r²SCAN predicts that BeCd₃S₂Se₂ (R3m, No. 160) (+1% (101̄0) biaxial strain, out-of-plane dimension fixed) has a ⟨d_NN⟩ of 2.430 Å, a shortest Cd–neighbor distance in the first coordination shell of 2.535 Å and a d_max from Cd to its first coordination shell of 2.649 Å.